Computed values

DFT (PBE) run on trigonal Ge3C in P3m1, trigonal finished: density of electronic states g(E) within roughly 0.2 eV on either side of the Fermi level = 0.211 states/eV per atom, average Fermi velocity = 4.300 10⁵ m/s
PET-MAD-S 1.6 (machine-learned potential) run on monoclinic Cr2ReMoO12 in Pm, monoclinic (remark: doubtful: it includes the strain energy of another functional's geometry) finished: formation energy referenced to the P21/m phases of CrMoO6 and CrReO6 = -1.770 meV/atom
SevenNet-0 (machine-learned potential) run on RuIr2NiAl4 in R-3m, (10-10) surface, 4.8 Å film finished: surface energy = 2.07 J m-2
DFT (r2SCAN) run on tetragonal ordered Hf0.25Zr0.75O2 in P-42m, tetragonal finished: lattice parameter along the a axis = 5.081 Å, c-axis length = 5.212 Å
DFT (PBEsol) run on TaSe2, Cl substituting for Se in a sheet, 4.17% Cl finished: work function Φ = 5.43 eV
DFT (r2SCAN) run on rhombohedral InBP2 in R3m, rhombohedral finished: mean atomic volume = 18.3 A^3/atom
DFT (PBE) run on tetragonal Ca2SnHfO6 in P4mm, tetragonal finished: formation energy from the elements = -2.73 eV atom⁻¹
PBE+D3(BJ) run on trigonal LiTa2S4 in P-3m1, trigonal, nanosheet, number of layers: 2 finished: cleavage energy = 0.63 J m-2
HSE06@PBE run on Li4Cl3Br in Cmmm finished: calculated largest energy gap near the Fermi level = 6.566 eV, calculated HOMO-LUMO energy gap ΔEHL = 6.566 eV
revPBE run on tetragonal FeCoO2 (1 1 0) in P4/mmm, tetragonal, 6.3 Å slab (remark: not the ground state; doubtful: it includes the strain energy of another functional's geometry) finished: surface energy = 0.47 J m-2
DFT (PBE) run on TiReSi in P-62m finished: density of electronic states g(E) within roughly 0.2 eV on either side of the Fermi level = 0.248 states/eV per atom
rev-vdW-DF2 run on rhombohedral SnBiSbTe4 in R3m, rhombohedral, nanosheet, number of layers: 2 finished: effective mass of electrons = 0.10 m₀
DFT (PBEsol) run on tetragonal KInTe2 in I4/mcm, tetragonal, Ti_In center, 1 out of 8 finished: net spin magnetisation per cell = 0.999 μB, maximum atom-resolved spin moment = 0.694 μB
SCAN run on ZnAl2O4 spinel in Fd-3m, neutral Al-on-Zn antisite, 28-atom cell, from the pure elements (remark: doubtful: it includes the strain energy of another functional's geometry) finished: defect formation energy = -0.04 eV
r2SCAN+D3(BJ) run on monoclinic TaSn3Se8 in C2/m, monoclinic, nanosheet, 1 ML (remark: doubtful: the cells may differ in a second way, such as a distortion that only some of them made, so their differences needn't come from the stated change) finished: cleavage energy = 0.30 J m-2
HSE06@PBE run on tetragonal PtZnO2 in P4/nmm, tetragonal, nanosheet, number of layers: 2 finished: E_vac − E_VBM = 6.75 eV
DFT (LDA) run on As4S3Se3 in Cm, sheet, 2 layers (remark: doubtful) finished: E_vac − E_VBM = 5.26 eV
optB88-vdW run on CoRu, (001)-oriented film, ~12 Å thick, outermost Ru replaced by Mn finished: density of electronic states g(E) within roughly 0.2 eV on either side of the Fermi level = 1.446 states/eV per atom, electron spin polarization in an energy window around EF = -0.31 %, maximum atom-resolved spin moment = 3.252 μB
rev-vdW-DF2 run on monoclinic Zn2Al5 (0 0 1) in C2/m, monoclinic, 8.3 Å slab (remark: doubtful: it includes the strain energy of another functional's geometry) finished: surface energy = 1.05 J m-2
r2SCAN+rVV10 run on cubic Mo3Fe3N in Fd-3m, cubic (remark: not the ground state) finished: density of electronic states g(E) within roughly 0.4 eV on either side of the Fermi level = 0.734 states/eV per atom, electron spin polarization in an energy window around EF = -0.75 %, maximum atom-resolved spin moment = 2.516 μB
DFT (PBE) run on tetragonal AlHfZrNbO8 in I-4, tetragonal finished: effective mass of electrons = 1.36 m₀
DFT (r2SCAN) run on Zn3S2Se in Imm2, (010) surface, 5.8 Å film finished: ⟨dNN⟩ = 2.297 Å, slab thickness between the outermost nuclei = 4.107 Å, shortest interatomic distance d_min = 2.258 Å
DFT (LDA) run on rhombohedral WSTe in R3m, rhombohedral, nanosheet, number of layers: 2 (remark: doubtful) finished: electron affinity (EA) = 5.88 eV
DFT (PBE) run on tetragonal LaCeO2Te (1 0 0) in I4mm, tetragonal, 4.1 Å slab finished: density of electronic states g(E) within roughly 0.2 eV on either side of the Fermi level = 1.973 states/eV per atom, electron spin polarization in an energy window around EF = 99.94 %, maximum atom-resolved spin moment = 0.898 μB